Relaxed structures from a DFT study of these cases, among others:
- the reaction O(surface) + H2S(g) → S(surface) + H2O(g) on initially bare α-Al2O3(0001), after replacing 0.7 O per nm² by S
- the reaction O(surface) + 1/2 S2(g) → S(surface) + 1/2 O2(g) on initially bare α-Al2O3(0001), after replacing 0.7 O per nm² by S
- the reaction O(surface) + H2S(g) → S(surface) + H2O(g) on initially bare α-Al2O3(0001), after replacing 2.9 O per nm² by S
- the reaction O(surface) + 1/2 S2(g) → S(surface) + 1/2 O2(g) on initially bare α-Al2O3(0001), after replacing 2.9 O per nm² by S
- the reaction O(surface) + H2S(g) → S(surface) + H2O(g) on initially bare α-Al2O3(0001), after replacing 5.1 O per nm² by S
- the reaction O(surface) + 1/2 S2(g) → S(surface) + 1/2 O2(g) on initially bare α-Al2O3(0001), after replacing 5.1 O per nm² by S
- the reaction O(surface) + H2S(g) → S(surface) + H2O(g) on initially bare α-Al2O3(0001), after replacing 7.3 O per nm² by S
- the reaction O(surface) + 1/2 S2(g) → S(surface) + 1/2 O2(g) on initially bare α-Al2O3(0001), after replacing 7.3 O per nm² by S

They can include metastable forms and reference structures, such as a clean host or a free molecule. Learned potentials proposed many of the starting structures, and made any amorphous part.

The surface at one coverage (Al56O70S14), relaxed in r2SCAN+rVV10 with the first 35 atoms held:
140
Lattice="12.5758 0 0 -6.2879 10.891 0 0 0 26" pbc="T T F"
Al 0.001 0 2
Al 8.085 1.556 2
Al 3.594 3.112 2
Al -0.897 4.668 2
Al 7.187 6.224 2
Al 2.696 7.78 2
Al -1.796 9.335 2
O 11.002 0.59 2.137
O 1.299 1.069 2.137
O 3.871 1.453 2.137
O 6.511 2.146 2.137
O 9.383 2.625 2.137
O -0.621 3.009 2.137
O 2.019 3.702 2.137
O 4.892 4.181 2.137
O 7.464 4.565 2.137
O -2.472 5.258 2.137
O 0.401 5.737 2.137
O 2.972 6.121 2.137
O 5.612 6.814 2.137
O -4.091 7.293 2.137
O -1.519 7.677 2.137
O 1.121 8.369 2.137
O 3.994 8.848 2.137
O 6.565 9.233 2.137
O -3.37 9.925 2.137
O -0.498 10.404 2.137
O 2.074 10.789 2.137
Al 5.391 1.038 3.002
Al 0.899 2.594 3.002
Al 8.984 4.149 3.002
Al 4.492 5.705 3.002
Al 0.001 7.261 3.002
Al -4.491 8.817 3.002
Al 3.594 10.373 3.002
Al 2.698 0.501 3.273
Al 10.79 2.074 3.299
Al 6.294 3.643 3.282
Al 1.794 5.187 3.263
Al -2.706 6.741 3.286
Al 5.412 8.297 3.27
Al 0.882 9.862 3.282
O 7.857 3.155 4.225
O 6.958 7.804 4.238
O -3.065 8.34 4.233
O -4.798 10.3 4.231
O 4.268 0.088 4.289
O 6.796 0.573 4.261
O 9.603 0.928 4.255
O -0.202 1.611 4.299
O 2.312 2.126 4.286
O 5.089 2.505 4.322
O 10.416 3.671 4.34
O 0.625 4.032 4.261
O 3.36 4.753 4.328
O 5.857 5.214 4.303
O 8.725 5.571 4.315
O -1.126 6.26 4.263
O 1.419 6.816 4.265
O 4.192 7.164 4.28
O -0.259 8.714 4.33
O 2.465 9.401 4.328
O 4.967 9.87 4.292
Al 8.095 1.575 5.119
Al 2.714 7.776 5.078
Al 3.591 3.123 5.179
Al -0.842 4.674 5.195
Al 6.284 10.841 5.241
Al 7.162 6.193 5.331
Al -1.812 9.322 5.328
Al 0.926 2.6 5.523
Al -4.476 8.769 5.497
Al 5.329 1.053 5.6
Al 8.948 4.108 5.61
Al 4.492 5.681 5.627
Al -0.03 7.275 5.588
Al 3.616 10.446 5.603
O 0.263 5.668 6.284
O 8.284 7.213 6.348
O 6.673 9.424 6.329
O -3.258 9.748 6.338
O 8.378 0.141 6.419
O 9.101 2.515 6.406
O 2.175 3.622 6.437
O 7.449 4.724 6.396
O -1.49 7.805 6.438
O -0.749 10.386 6.435
O 11.192 0.381 6.473
O 1.07 1.075 6.542
O 3.755 1.661 6.549
O 6.63 1.989 6.507
O 2.904 6.423 6.523
O 5.679 6.7 6.465
O -0.465 3.152 6.563
O 4.682 4.066 6.58
O 3.819 8.794 6.594
O -2.326 5.029 6.733
O 1.252 8.325 6.691
Al -2.773 6.804 7.048
Al 5.554 8.341 7.021
Al 2.633 0.323 7.102
Al 0.768 10.015 7.119
Al 1.67 5.183 7.226
Al 6.382 3.64 7.252
Al -0.51 1.376 7.593
Al 8.16 1.694 7.659
Al 2.708 7.856 7.654
Al 3.342 3.126 7.798
Al -1.355 3.978 7.882
O 2.979 4.779 8.544
O 7.654 3.161 8.567
O 10.995 2.402 8.674
O 5.877 8.495 8.77
O -3.566 10.771 8.825
O 1.993 2.497 8.925
O 0.184 0.427 8.972
S 7.602 0.033 9.105
S 4.984 2.434 9.12
S 0.101 5.268 9.079
S -3.294 7.14 9.228
Al 7.105 7.505 9.63
Al 3.83 5.69 9.797
S 2.953 7.71 9.775
Al -3.076 9.374 9.834
Al 5.735 9.981 9.849
Al 1.686 1.003 9.884
S 6.139 5.507 9.949
Al 1.42 3.762 10.09
Al 7.622 3.542 10.276
Al 5.651 0.486 10.398
Al 10.857 2.086 10.465
S -1 9.21 10.463
S 4.048 10.845 10.913
S 9.629 3.877 11.064
S -5.071 9.157 11.157
Al 4.382 2.781 11.299
S 0.344 2.32 11.423
S 3.359 0.88 11.615
S 3.05 4.573 11.598
S 6.515 2.21 11.851

The surface at one coverage (Al56O70S14), relaxed in r2SCAN+rVV10 with the first 35 atoms held:
140
Lattice="12.5758 0 0 -6.2879 10.891 0 0 0 26" pbc="T T F"
Al 0.001 0 2
Al 8.085 1.556 2
Al 3.594 3.112 2
Al -0.897 4.668 2
Al 7.187 6.224 2
Al 2.696 7.78 2
Al -1.796 9.335 2
O 11.002 0.59 2.137
O 1.299 1.069 2.137
O 3.871 1.453 2.137
O 6.511 2.146 2.137
O 9.383 2.625 2.137
O -0.621 3.009 2.137
O 2.019 3.702 2.137
O 4.892 4.181 2.137
O 7.464 4.565 2.137
O -2.472 5.258 2.137
O 0.401 5.737 2.137
O 2.972 6.121 2.137
O 5.612 6.814 2.137
O -4.091 7.293 2.137
O -1.519 7.677 2.137
O 1.121 8.369 2.137
O 3.994 8.848 2.137
O 6.565 9.233 2.137
O -3.37 9.925 2.137
O -0.498 10.404 2.137
O 2.074 10.789 2.137
Al 5.391 1.038 3.002
Al 0.899 2.594 3.002
Al 8.984 4.149 3.002
Al 4.492 5.705 3.002
Al 0.001 7.261 3.002
Al -4.491 8.817 3.002
Al 3.594 10.373 3.002
Al 2.673 0.517 3.277
Al 10.799 2.063 3.282
Al 6.288 3.634 3.271
Al 1.805 5.202 3.279
Al -2.7 6.742 3.272
Al 5.382 8.304 3.298
Al 0.912 9.843 3.278
O 2.325 2.127 4.245
O 4.276 0.086 4.257
O 6.779 0.558 4.305
O 9.573 0.952 4.259
O -0.216 1.639 4.28
O 5.137 2.481 4.299
O 7.887 3.169 4.292
O 10.395 3.672 4.308
O 0.63 4.058 4.274
O 3.396 4.707 4.255
O 5.901 5.2 4.273
O 8.719 5.599 4.305
O -1.14 6.297 4.302
O 1.386 6.79 4.279
O 4.213 7.154 4.291
O 6.984 7.807 4.265
O -3.095 8.316 4.288
O -0.336 8.723 4.285
O 2.453 9.413 4.301
O 4.997 9.914 4.276
O -4.775 10.256 4.28
Al 8.092 1.55 5.126
Al 3.609 3.103 5.147
Al -1.851 9.374 5.091
Al -0.867 4.669 5.155
Al 7.185 6.198 5.17
Al 2.695 7.771 5.349
Al 6.272 10.889 5.35
Al 5.389 1.073 5.602
Al 0.942 2.578 5.557
Al 9.008 4.145 5.607
Al 4.493 5.673 5.576
Al -0.034 7.262 5.586
Al -4.528 8.822 5.592
Al 3.61 10.386 5.581
O 11.103 0.514 6.429
O 1.105 1.013 6.38
O 2.257 3.567 6.429
O 7.488 4.75 6.439
O 0.229 5.658 6.422
O 3.037 6.29 6.414
O 5.805 6.67 6.423
O 1.207 8.218 6.432
O 3.778 8.833 6.446
O 6.586 9.388 6.435
O -3.174 9.869 6.396
O 8.336 0.144 6.472
O 3.865 1.629 6.452
O 6.774 2.043 6.524
O 9.283 2.519 6.528
O -0.502 3.254 6.486
O 4.714 4.009 6.461
O -2.242 5.102 6.528
O 8.252 7.231 6.544
O -0.719 10.325 6.457
O -1.592 7.894 6.587
Al 5.323 8.341 7.061
Al 0.931 9.785 7.054
Al 2.534 0.569 7.241
Al 10.956 2.047 7.229
Al 1.917 5.194 7.166
Al 6.293 3.661 7.348
Al -2.795 6.637 7.333
Al 8.182 1.662 7.73
Al -1.821 9.37 7.664
Al 3.553 3.046 7.775
Al -0.665 4.699 7.776
Al 7.063 6.244 7.84
O 2.421 1.863 8.557
O -1.725 3.392 8.648
O 0.913 4.639 8.555
O 3.29 4.721 8.623
O 6.077 4.94 8.56
O 8.639 5.829 8.56
S 5.302 2.094 8.941
O 8.051 3.131 8.858
S -3.501 9.631 9.11
S -0.049 9.62 9.134
S -1.426 6.325 9.25
S 5.669 7.708 9.199
S 9.063 0.455 9.335
Al 9.312 4.378 9.283
Al 4.716 5.585 9.428
S -0.344 0.734 9.629
Al 1.966 4.891 9.992
Al 1.659 1.594 10.116
Al -1.074 2.713 10.277
Al -0.021 7.701 10.419
Al 8.12 2.129 10.473
S 2.041 7.033 10.549
Al -2.024 10.088 10.765
Al 4.952 2.596 11.102
S 0.847 3.411 11.312
S 9.707 3.575 11.381
S 4.174 4.682 11.42
S 3.295 1.034 11.659
S 6.728 1.841 12.128
S -1.232 8.55 12.071
